Calculated properties

- monoclinic HfO2 (-111) slab, initially bare and then modified by exchanging O for 2 Br (0.8 per nm²), recoil ejection of HfBr2 from the surface, HfBr2 with its shared ligands kicked outward normal to the surface, its Hf bonded to 5 surface O atoms and its Br atoms making 3 bonds to surface Hf, Hf 1.98 Å under the uppermost atom, 1.31 nm², 0 K: r2SCAN mean length of its Hf-O bonds to the surface (before the kick) 2.12 Å, mean length of its Br-Hf bonds to the surface (before the kick) 2.99 Å, mean Hf-Br bond length within the group (before the kick) 2.91 Å, total Bader charge of the group (before the kick) 1.26 e, Bader charge of the kicked Hf (before the kick) 2.58 e, mean Bader charge of the Hf bonded to it (before the kick) 2.59 e